Computed values

When interstitial Ir in α-Al2O3 (R-3c) (charge 0, spin 1/2, about C1 symmetry, nucleus: Al with 6 O at 1.85 to 1.97 Å, 4.11 Å from the atom with the most spin) is calculated with HSE06 (remark: this charge is never the stable one), the quadrupole coupling eQVzz/h of ²⁷Al is 1.91 MHz, the field-gradient asymmetry η is 0.62, the net spin on the atom (in its Voronoi cell) is 0.006 electrons, the net s spin on the atom (in its PAW sphere) is 0.002 electrons, the net p spin on the atom (in its PAW sphere) is 0.003 electrons and the net d spin on the atom (in its PAW sphere) is 0.001 electrons.

We ran PBEsol on r2SCAN geometries on vanadium impurity atoms dissolved in Mo3Si (trimolybdenum silicide) (Pm-3n) (rich limits set by the pure elements or spontaneous vacancies, ignoring other compounds) (remark: not checked against measurements) and found that its equilibrium activation energy of diffusion as an interstitial, from its most stable site (Mo-rich) is 7.42 eV and its equilibrium activation energy of diffusion as an interstitial, from its most stable site (Si-rich) is 7.91 eV.

We ran DD-PBE0 on HSE06 geometries on gallium at the aluminum position adjacent to a nitrogen vacancy in AlN (aluminum nitride) (charge +2, spin 1/2, about Cs symmetry, nucleus: Al with 4 N at 1.87 to 1.91 Å, 3.02 Å from the atom with the most spin, mean of 2 alike) and found that its net spin on the atom (in its Voronoi cell) is 0.004 electrons.

When an In atom (with a share of the trapped electrons; neighbours O at 2.14, 2.17 and 2.30 Å; nearest metal Zn at 2.74 Å; 1.99 Å from the defect) at an O vacancy with one H 3.0 Å away (charge -1; as H on metal; the missing O was bonded to 2 Ga and 1 Zn; the metals nearest to the vacant site are Zn at 1.8 Å, In at 2.0 Å, In at 2.5 Å, Ga at 3.3 Å and Ga at 3.5 Å) in a-InGaZnO (In:Ga:Zn = 2:3:1) is calculated with r2SCAN (remark: not checked against measurements; a learned potential made the glass; metals trap two of the electrons, and in HSE06 such forms are almost never as stable as charge +1; includes a lasting rearrangement of the glass; without the cell's charged background, about 0.2 eV higher per unit of positive charge; with the core hole its sign may differ), the initial-state In 1s binding-energy shift (relative to its element's mean in the defect-free film) is 0.15 eV and the initial-state In 1s binding-energy shift (relative to the same atom without the defect) is -0.20 eV.

We ran harmonic transition-state theory on r2SCAN+rVV10//rev-vdW-DF2 on cyclo[C(CH3)(NCH3)N(CH3)SiH]* → cyclo[C(CH3)(NCH3)N(CH3)Si]* + H* on Ni(111) (remark: the same calculation in rev-vdW-DF2 missed its lab check on barriers; a bond is so stretched that an adsorbate may be little more than its pieces; no saddle was found on the path) and found that its log10 of the backward rate constant in s⁻¹ (300 °C, per site at unit coverages) is 9.5.

When bromine in an interstitial position in Ti5Si3 (pentatitanium trisilicide) (P63/mcm) (under 1 bar of Br2, if no compound forms) is calculated with PBEsol on rescaled r2SCAN geometries (remark: not checked against measurements; beyond the dilute limit, so only a formal value), the log10 of the solubility in Br atoms per host atom (100 °C) is 2.1 and the log10 of the solubility in Br atoms per host atom (400 °C) is -1.4.

When the ligand transfer F* + GeCl4 → Cl* + GeFCl3, which hands Cl to a top Zn atom (originally bonded to 4 F and 1 O) on fluorinated wurtzite ZnO (10-10) surface with an F coverage of 11.9 nm⁻² (1.34 nm² cell) is calculated with HSE06-D3(BJ)//r2SCAN+rVV10 (remark: not checked against measurements; the surface is metastable, as it has a lower form), the energy of the most strongly bound state found (relative to the separated reactants) is -1.19 eV and the reaction energy (from the most strongly bound state found to the separated products) is 0.72 eV.

When monoclinic (P21/c) HfO2 with Ca on 3.12% of the cation sites and Mo on 3.12% of the cation sites (stress-free, one quasi-random Hf30CaMoO64 cell) is calculated with HSE06 (remark: not checked against measurements), the computed band gap (counting any defect levels) is 3.03 eV.

We ran RPBE ΔSCF on r2SCAN+rVV10 geometries on a Cl atom (in Cl4Ta; bonded to Ta, and to Pt of the surface; one of 2 alike) of the adsorbed product of the step TaCl5 → TaCl4* + Cl* on bare Pt(111) surface (coverage 0.94 per nm²) (remark: not checked against measurements; the program warned about the relaxation's electronic state; the product may have lower forms) and found that its core-level Cl 2p3/2 binding-energy shift (relative to Cl bonded to Ta in gaseous TaCl5, a mean over 5 such atoms, after adding the adsorbate-free surface's work function) is -2.32 eV.

We ran PBEsol on HSE06 geometries on lanthanum at the hafnium position adjacent to yttrium at the hafnium position in hafnon (hafnium silicate) (charge 0, spin 1, about C1 symmetry, nucleus: Hf with 8 O at 2.03 to 2.29 Å, 2.09 Å from the atom with the most spin) (remark: the defect's images may have set the spin's place) and found that its net spin on the atom (in its Voronoi cell) is -0.008 electrons.

We ran rev-vdW-DF2//r2SCAN+rVV10 on the etch step (*O)2SiF2 + HF(g) + NH3(g) → (*O)SiF3 + *OH + NH3(g) (HF breaking the Si-O back bond, with NH3 as the proton's relay; once the site has reacted with 1 HF) on amorphous SiO2 surface bearing 1.4 free OH groups per square nanometer (at the Si that starts bonded to F at 1.58, F at 1.58, O at 1.59 and O at 1.61 Å, whose 1.59 Å bond breaks, 1.45 nm² cell) (remark: not checked against measurements; one patch of a glass that a learned potential made; one site of one small amorphous model; the surface is metastable, as it has a lower form) and found that its co-adsorption energy of both molecules before reaction (negative if bound) is -1.28 eV.

When an In atom (bonded to 6 O at 2.12 to 2.19 Å) in amorphous In-Ga-Zn oxide (In:Ga:Zn = 3:2:1) (defect-free, quenched sample 3) is calculated with r2SCAN (remark: such values missed their lab check, which had only other elements; a learned potential made the glass; the sign means little, as η is near 1), the quadrupole coupling C_Q of ¹¹⁵In is 88 MHz and the field-gradient asymmetry η is 0.90.

When a self-supporting film (orientation (110), thickness 0.62 nm) of CoSi (cobalt monosilicide) (P213) (12 atomic layers, both faces Si-terminated and cut 0.58 Å above the next Co/Si layer, with 3.7 H atoms/nm² adsorbed in an ordered layer on the top face) is calculated with PBEsol on rescaled r2SCAN geometries (remark: functionals differ widely on its moments), the largest atomic magnetic moment is 0.37 μB, the lowest atomic magnetic moment (negative if opposed to the largest) is 0.00 μB and the net sum of the atomic magnetic moments (per 17-atom cell) is 0.89 μB.

We ran RPBE//rev-vdW-DF2 on the reaction SiH2I2* → SiHI2* + H* on Ru/Si-terminated CsCl-type RuSi(110) with 6.2 CO per nm² preadsorbed (0.97 nm² cell) (remark: not checked against measurements; it may split as it lands) and found that its reaction energy (each species adsorbed separately) is -0.30 eV.

When substitutional zinc adjacent to chromium in an interstitial position in Si (silicon) (net spin 3 μB at charge +1 and 4 μB at charge 0) is calculated with r2SCAN + one-dimensional multiphonon theory with HSE06 coupling (remark: from an extrapolated curve; other routes probably dominate; such values missed their lab check badly, and real capture can be far faster), the direct multiphonon capture cross-section at 300 K (electron capture at charge +1) is 3e-22 cm².

We ran one-shot HSE06 on r2SCAN+rVV10 orbitals and geometries on a free-standing (101) film of 6 cation layers cut from rutile (P42/mnm) GeO2 (2×1 cell, with 5 HF taken up on each face per 46 Å² cell) (remark: this method missed its lab check; some molecules are loosely bound and turn easily; sensitive to the arrangement of H; the k-mesh can miss a band edge) and found that its ionisation energy (from the bulk band edge, face with the higher vacuum level) is 9.02 eV and its ionisation energy (from the bulk band edge, face with the lower vacuum level) is 8.50 eV.

When cyclo[CH2CH2CH2CH2CH2]/Ni2Al3(10-11) adsorption system (Al-terminated surface) is calculated with optB88-vdW//rev-vdW-DF2 (remark: the same calculation in rev-vdW-DF2 missed its lab check on binding energies), the harmonic free energy of adsorption at 10 Pa (200 °C) is 0.62 eV, the harmonic free energy of adsorption at 10 Pa (300 °C) is 0.84 eV and the harmonic free energy of adsorption at 10 Pa (400 °C) is 1.06 eV.

We ran binary-encounter-Bethe (BEB) theory on G0W0 levels//ωB97X-D3(BJ) on gaseous PbBr (name: lead monobromide) (remark: not checked against measurements; too low, as an outer core shell is left out) and found that its electron-impact ionization rate coefficient (Maxwellian electrons, kT = 2 eV) is 1.2e-15 m³/s, its electron-impact ionization rate coefficient (Maxwellian electrons, kT = 3 eV) is 6.3e-15 m³/s, its electron-impact ionization rate coefficient (Maxwellian electrons, kT = 5 eV) is 2.8e-14 m³/s and its electron-impact ionization rate coefficient (Maxwellian electrons, kT = 10 eV) is 1e-13 m³/s.

When interstitial F at the (10-12) twin boundary in TaN with the WC structure (one solute atom per 0.69 nm²) is calculated with r2SCAN (remark: not checked against measurements), the Rice-Wang change in the work of separation per solute atom (negative if embrittling) (solute at its most stable site on either fracture surface) is -3.22 eV, the change in the work of separation per area (solute at its most stable site on either fracture surface) is -0.75 J/m² and the free-surface segregation energy from an interstitial site in bulk TaN (negative if bound) (solute at its most stable site on either fracture surface) is -6.61 eV.

We ran LAK on r2SCAN geometries on InGaZnO4 (R3m) with W on 6.25% of the Ga sites (7.7×10²⁰ cm⁻³) (crystal with Ga and Zn in separate layers, periodic array of neutral dopants, at the undoped r2SCAN lattice, site symmetry 3m, no spin-orbit coupling) (remark: not checked against measurements; another form is close in energy, and other methods may prefer it) and found that its Fermi level above the conduction band edge (undoped host with as many electrons in jellium) is 0.973 eV.

We ran HSE06 on r2SCAN geometries on an O atom (bonded to 1 Ga and 2 Zn at 1.79 to 1.96 Å) in a-InGaZnO (In:Ga:Zn = 2:1:3) (defect-free, quenched sample 7) (remark: such values missed their lab check; a learned potential made the glass) and found that its quadrupole coupling C_Q of ¹⁷O is 4.81 MHz.

We ran harmonic transition-state theory on rev-vdW-DF2 on the reaction Rh(EtCp)(cod)* → Rh(cyclo[CCH2CH2CHCHCH2CH2CH])(EtCp)* + H* on Rh(100) (cod: 1,5-cyclooctadiene) (remark: this method missed its lab check on barriers; an adsorbed state has a lower form, perhaps behind a barrier; the path may rise further; only an estimate, as no saddle converged; further bonds break past the saddle) and found that its log10 of the forward rate constant in s⁻¹ (200 °C) is 11.2, its log10 of the forward rate constant in s⁻¹ (300 °C) is 11.4 and its log10 of the forward rate constant in s⁻¹ (400 °C) is 11.5.

We ran HSE06 on W on Ga's site near the interface of amorphous HfO2 on amorphous InGa3Zn2O8 (0.9 Å into the amorphous InGa3Zn2O8 from interface 2, at a site bonded to 4 O) (remark: one site in one model) and found that its net spin moment (charge state +2) is 1 μB, its length of the W atom's shortest bond, to O (charge state +2) is 1.763 Å, its intrinsic atomic orbital (IAO) charge of the W atom (charge state +2) is 1.84 e and its largest Hirshfeld spin of one atom, on W (charge state +2) is 0.75 μB.

When NaCl (sodium chloride) (Fm-3m) (in tension along [110], other stresses relaxed) is calculated with r2SCAN (remark: not checked against measurements; in r2SCAN an instability sets in before the peak), the engineering tensile strain at the peak stress is 30 %.